Relaxed structures from a DFT study of Li on Hf's site in HfO2 (P21/c)

They can include metastable forms, forms that only their symmetry keeps from distorting, and reference structures, such as a clean host or a free molecule. Many lattices were held, and may come from another functional. Learned potentials proposed many of the starting structures, and made any amorphous part.

A supercell with the defect (31 Hf, 1 Li and 64 O atoms, charge -1), relaxed in r2SCAN:
96
Lattice="1.7293 0 -10.4475 9.3624 0 5.2101 -5.1136 -10.3633 0.0068" pbc="T T T"
Hf 0.401 -2.383 -9.393
Hf -2.542 -10.18 -8.975
O -0.847 -6.165 -8.607
O 4.288 -0.975 -8.593
O 1.075 -9.024 -7.957
O 1.043 -3.848 -7.953
O 1.542 -1.327 -7.757
O 1.523 -6.5 -7.729
O -1.653 -9.332 -7.243
O 3.393 -4.267 -7.028
Hf -0.044 -5.422 -6.755
Hf 5.082 -0.197 -6.792
Hf 5.128 -5.426 -6.74
Hf 2.18 -7.987 -6.319
Hf 2.189 -2.816 -6.322
Hf 7.313 -2.788 -6.319
O -1.226 -6.89 -5.987
O 3.875 -6.892 -6.04
O 3.814 -1.573 -5.94
O 0.63 -3.93 -5.357
O 0.589 -9.099 -5.34
O 5.709 -3.846 -5.338
O 5.66 -9.174 -5.231
O 1.065 -1.259 -5.15
O 1.091 -6.443 -5.114
O 6.145 -6.357 -5.093
O 6.196 -1.235 -5.111
O -2.194 -8.69 -4.406
O 2.898 -8.63 -4.421
O 8.067 -3.494 -4.45
O 2.915 -3.414 -4.404
Hf 4.686 -7.574 -4.193
Hf -0.478 -7.562 -4.12
Hf -0.491 -2.398 -4.135
Hf 4.619 -2.31 -4.11
Hf -3.461 -10.193 -3.799
Hf 1.732 -10.128 -3.708
Hf 1.763 -4.977 -3.706
Hf 6.838 -4.964 -3.733
O -1.638 -6.055 -3.412
O 3.473 -6.057 -3.428
O 8.564 -0.883 -3.445
O 3.401 -0.762 -3.264
O 0.153 -9.035 -2.695
O 5.304 -9.043 -2.717
O 0.207 -3.837 -2.743
O 5.287 -3.839 -2.737
O 0.687 -6.52 -2.501
O 5.786 -6.529 -2.512
O 0.721 -1.337 -2.511
O 5.767 -1.335 -2.494
O 2.493 -9.495 -1.825
O 2.503 -4.339 -1.816
O 7.611 -4.317 -1.833
Hf 9.308 -0.224 -1.579
Hf -0.906 -5.412 -1.519
Hf 4.225 -5.418 -1.541
Hf 4.249 -0.219 -1.411
Hf 1.363 -7.974 -1.077
Hf 6.434 -7.984 -1.119
Hf 1.337 -2.83 -1.103
Hf 6.43 -2.835 -1.098
O -2.668 -9.469 -0.983
O 3.073 -6.903 -0.788
O 3.087 -1.788 -0.803
O 8.14 -1.732 -0.833
O -2.014 -6.83 -0.745
O 4.875 -9.118 -0.177
O -0.14 -9.102 -0.088
O 4.871 -3.955 -0.111
O -0.237 -3.939 -0.114
O 5.389 -6.462 0.083
O 0.311 -6.45 0.137
O 0.279 -1.309 0.087
O 5.364 -1.256 0.127
O -2.749 -9.043 0.438
O 2.13 -8.653 0.81
O 2.088 -3.501 0.785
O 7.178 -3.473 0.781
Hf -1.294 -7.515 1.004
Hf 3.841 -7.55 1.133
Hf 3.788 -2.396 1.099
Hf 0.942 -10.126 1.549
Hf 0.909 -4.965 1.542
Hf 5.98 -5 1.537
O 2.576 -6.088 1.832
O 7.741 -0.889 1.806
O 4.482 -9.119 2.408
O 4.439 -3.82 2.511
O 4.889 -6.445 2.653
O 4.923 -1.308 2.732
O 1.674 -9.471 3.419
O 6.764 -4.273 3.387
Hf 8.558 -0.147 3.702
Li 5.638 -7.666 4.067
O 7.306 -1.686 4.408

A supercell with the defect (31 Hf, 1 Li and 64 O atoms, charge -1), relaxed in HSE06:
96
Lattice="1.7293 0 -10.4475 9.3624 0 5.2101 -5.1136 -10.3633 0.0068" pbc="T T T"
Hf 0.396 -2.382 -9.397
Hf -2.541 -10.182 -8.973
O -0.852 -6.173 -8.594
O 4.281 -0.984 -8.579
O 1.086 -9.026 -7.96
O 1.056 -3.848 -7.963
O 1.532 -1.324 -7.755
O 1.512 -6.499 -7.723
O -1.651 -9.329 -7.248
O 3.399 -4.258 -7.043
Hf -0.048 -5.423 -6.756
Hf 5.076 -0.196 -6.791
Hf 5.121 -5.426 -6.741
Hf 2.183 -7.988 -6.318
Hf 2.194 -2.818 -6.325
Hf 7.317 -2.788 -6.323
O -1.234 -6.879 -5.975
O 3.867 -6.881 -6.025
O 3.81 -1.569 -5.933
O 0.642 -3.929 -5.367
O 0.597 -9.097 -5.346
O 5.723 -3.843 -5.347
O 5.663 -9.18 -5.227
O 1.08 -6.444 -5.108
O 6.128 -6.351 -5.086
O 1.055 -1.262 -5.147
O 6.184 -1.233 -5.104
O 8.076 -3.505 -4.467
O -2.189 -8.699 -4.418
O 2.903 -8.644 -4.437
O 2.926 -3.427 -4.422
Hf 4.682 -7.577 -4.194
Hf -0.483 -7.561 -4.12
Hf -0.498 -2.398 -4.137
Hf 4.617 -2.31 -4.113
Hf -3.46 -10.197 -3.807
Hf 1.734 -10.126 -3.709
Hf 1.768 -4.976 -3.707
Hf 6.843 -4.963 -3.735
O -1.649 -6.069 -3.396
O 3.463 -6.073 -3.412
O 8.555 -0.895 -3.432
O 3.397 -0.768 -3.257
O 0.218 -3.837 -2.753
O 0.161 -9.034 -2.701
O 5.314 -9.044 -2.721
O 5.299 -3.841 -2.747
O 0.675 -6.517 -2.494
O 5.777 -6.529 -2.506
O 0.712 -1.335 -2.508
O 5.755 -1.336 -2.487
O 2.502 -9.48 -1.841
O 2.514 -4.322 -1.834
O 7.621 -4.304 -1.85
Hf 9.302 -0.224 -1.582
Hf -0.912 -5.41 -1.52
Hf 4.22 -5.42 -1.544
Hf 4.246 -0.221 -1.409
Hf 1.367 -7.974 -1.075
Hf 6.438 -7.984 -1.119
Hf 1.34 -2.829 -1.105
Hf 6.435 -2.837 -1.101
O -2.648 -9.446 -0.969
O 3.063 -6.887 -0.771
O 3.077 -1.774 -0.789
O 8.129 -1.717 -0.818
O -2.02 -6.804 -0.722
O 4.886 -9.121 -0.184
O -0.13 -9.101 -0.093
O 4.882 -3.954 -0.121
O -0.226 -3.937 -0.124
O 0.304 -6.454 0.146
O 5.378 -6.466 0.088
O 0.273 -1.311 0.09
O 5.35 -1.256 0.133
O -2.74 -9.052 0.428
O 2.141 -8.669 0.793
O 2.097 -3.515 0.769
O 7.189 -3.489 0.762
Hf -1.296 -7.514 1.006
Hf 3.836 -7.55 1.133
Hf 3.781 -2.395 1.099
Hf 0.946 -10.125 1.549
Hf 0.913 -4.966 1.541
Hf 5.981 -5 1.535
O 2.565 -6.103 1.849
O 7.73 -0.905 1.82
O 4.488 -9.127 2.396
O 4.448 -3.82 2.501
O 4.879 -6.438 2.653
O 4.912 -1.306 2.739
O 1.685 -9.457 3.403
O 6.771 -4.259 3.368
Hf 8.556 -0.145 3.701
Li 5.653 -7.649 4.064
O 7.298 -1.674 4.422

A supercell with the defect (31 Hf, 1 Li and 64 O atoms, charge -1), relaxed in PBEsol:
96
Lattice="1.7293 0 -10.4475 9.3624 0 5.2101 -5.1136 -10.3633 0.0068" pbc="T T T"
Hf 0.404 -2.377 -9.394
Hf -2.543 -10.175 -8.975
O -0.846 -6.157 -8.609
O 4.287 -0.975 -8.593
O 1.078 -9.022 -7.95
O 1.043 -3.845 -7.951
O 1.542 -1.328 -7.762
O 1.524 -6.501 -7.73
O -1.65 -9.334 -7.243
O 3.394 -4.268 -7.029
Hf -0.042 -5.425 -6.755
Hf 5.085 -0.202 -6.791
Hf 5.128 -5.428 -6.741
Hf 2.179 -7.991 -6.318
Hf 2.187 -2.821 -6.324
Hf 7.312 -2.792 -6.319
O -1.227 -6.892 -5.989
O 3.874 -6.891 -6.039
O 3.811 -1.575 -5.941
O 0.63 -3.931 -5.355
O 0.59 -9.1 -5.336
O 5.71 -3.845 -5.335
O 5.663 -9.173 -5.232
O 1.063 -1.259 -5.157
O 1.089 -6.442 -5.116
O 6.144 -6.354 -5.095
O 6.193 -1.233 -5.114
O -2.194 -8.689 -4.41
O 2.9 -8.629 -4.421
O 8.068 -3.489 -4.449
O 2.916 -3.414 -4.406
Hf 4.688 -7.569 -4.192
Hf -0.476 -7.558 -4.12
Hf -0.49 -2.394 -4.136
Hf 4.619 -2.303 -4.109
Hf -3.466 -10.191 -3.806
Hf 1.728 -10.123 -3.708
Hf 1.761 -4.972 -3.707
Hf 6.834 -4.956 -3.733
O -1.641 -6.055 -3.411
O 3.471 -6.057 -3.427
O 8.562 -0.881 -3.448
O 3.401 -0.758 -3.264
O 0.153 -9.033 -2.691
O 5.307 -9.042 -2.718
O 0.207 -3.836 -2.741
O 5.285 -3.838 -2.736
O 0.685 -6.521 -2.504
O 5.786 -6.53 -2.515
O 0.723 -1.338 -2.516
O 5.767 -1.336 -2.496
O 2.494 -9.496 -1.825
O 2.503 -4.342 -1.816
O 7.61 -4.318 -1.832
Hf 9.308 -0.23 -1.582
Hf -0.904 -5.418 -1.517
Hf 4.227 -5.423 -1.542
Hf 4.249 -0.221 -1.407
Hf 1.359 -7.979 -1.077
Hf 6.433 -7.989 -1.12
Hf 1.335 -2.834 -1.104
Hf 6.426 -2.839 -1.099
O -2.66 -9.473 -0.956
O 3.071 -6.905 -0.788
O 3.089 -1.793 -0.805
O 8.138 -1.734 -0.834
O -2.013 -6.835 -0.744
O 4.873 -9.119 -0.18
O -0.141 -9.103 -0.082
O 4.871 -3.956 -0.109
O -0.236 -3.94 -0.112
O 5.388 -6.461 0.08
O 0.312 -6.448 0.135
O 0.281 -1.308 0.082
O 5.364 -1.255 0.126
O -2.742 -9.039 0.449
O 2.13 -8.651 0.809
O 2.09 -3.499 0.784
O 7.178 -3.471 0.783
Hf -1.289 -7.509 1.01
Hf 3.841 -7.546 1.13
Hf 3.79 -2.392 1.1
Hf 0.906 -4.959 1.542
Hf 5.976 -4.996 1.536
Hf 0.941 -10.121 1.551
O 2.573 -6.088 1.833
O 7.742 -0.886 1.806
O 4.484 -9.118 2.406
O 4.439 -3.819 2.514
O 4.888 -6.445 2.65
O 4.923 -1.309 2.73
O 1.678 -9.472 3.421
O 6.764 -4.277 3.389
Hf 8.562 -0.152 3.702
Li 5.639 -7.669 4.065
O 7.306 -1.686 4.406

A supercell with the defect (31 Hf, 1 Li and 64 O atoms, charge -1), relaxed in RPBE:
96
Lattice="1.7293 0 -10.4475 9.3624 0 5.2101 -5.1136 -10.3633 0.0068" pbc="T T T"
Hf 0.404 -2.383 -9.391
Hf -2.545 -10.175 -8.973
O -0.844 -6.158 -8.628
O 4.296 -0.963 -8.608
O 1.06 -9.019 -7.956
O 1.025 -3.846 -7.943
O 1.556 -1.332 -7.761
O 1.535 -6.503 -7.738
O -1.653 -9.33 -7.238
O 3.382 -4.287 -7.001
Hf -0.042 -5.423 -6.756
Hf 5.087 -0.198 -6.794
Hf 5.139 -5.431 -6.738
Hf 2.175 -7.986 -6.319
Hf 2.184 -2.818 -6.319
Hf 7.31 -2.789 -6.315
O 3.891 -6.914 -6.067
O -1.216 -6.908 -6.003
O 3.817 -1.58 -5.954
O 0.577 -9.104 -5.332
O 0.614 -3.934 -5.345
O 5.691 -3.855 -5.327
O 5.659 -9.164 -5.233
O 1.078 -1.252 -5.154
O 1.104 -6.44 -5.123
O 6.178 -6.376 -5.107
O 6.209 -1.236 -5.12
O -2.205 -8.673 -4.383
O 2.883 -8.601 -4.39
O 8.052 -3.473 -4.42
O 2.896 -3.39 -4.375
Hf 4.691 -7.571 -4.194
Hf -0.474 -7.562 -4.118
Hf -0.486 -2.397 -4.132
Hf 4.618 -2.307 -4.108
Hf -3.465 -10.185 -3.786
Hf 1.73 -10.127 -3.708
Hf 1.759 -4.977 -3.705
Hf 6.829 -4.967 -3.733
O 3.493 -6.025 -3.459
O 8.581 -0.857 -3.472
O -1.619 -6.027 -3.437
O 3.412 -0.749 -3.281
O 0.14 -9.033 -2.687
O 5.291 -9.041 -2.71
O 0.192 -3.834 -2.73
O 5.27 -3.835 -2.728
O 0.701 -6.526 -2.509
O 5.797 -6.534 -2.52
O 0.737 -1.338 -2.512
O 5.781 -1.336 -2.502
O 2.473 -9.528 -1.793
O 2.482 -4.37 -1.785
O 7.59 -4.345 -1.806
Hf 9.311 -0.228 -1.576
Hf -0.905 -5.419 -1.515
Hf 4.229 -5.417 -1.54
Hf 4.25 -0.215 -1.416
Hf 1.362 -7.975 -1.077
Hf 6.431 -7.986 -1.114
Hf 1.334 -2.832 -1.1
Hf 6.425 -2.835 -1.096
O -2.688 -9.482 -1
O 8.16 -1.765 -0.861
O -2.013 -6.866 -0.782
O 3.095 -6.935 -0.818
O 3.104 -1.809 -0.829
O 4.859 -9.118 -0.163
O -0.149 -9.104 -0.082
O 4.856 -3.959 -0.101
O -0.251 -3.943 -0.101
O 5.403 -6.455 0.08
O 0.316 -6.445 0.127
O 0.288 -1.304 0.082
O 5.38 -1.252 0.12
O -2.762 -9.04 0.423
O 2.114 -8.622 0.842
O 2.074 -3.476 0.81
O 7.156 -3.441 0.815
Hf -1.299 -7.518 0.994
Hf 3.849 -7.55 1.137
Hf 3.795 -2.395 1.099
Hf 0.94 -10.124 1.55
Hf 0.905 -4.963 1.547
Hf 5.978 -5 1.542
O 2.599 -6.059 1.803
O 7.767 -0.853 1.777
O 4.487 -9.098 2.439
O 4.424 -3.819 2.523
O 4.912 -6.461 2.66
O 4.938 -1.311 2.723
O 6.747 -4.3 3.42
O 1.655 -9.499 3.451
Hf 8.562 -0.145 3.705
Li 5.62 -7.691 4.059
O 7.322 -1.711 4.38
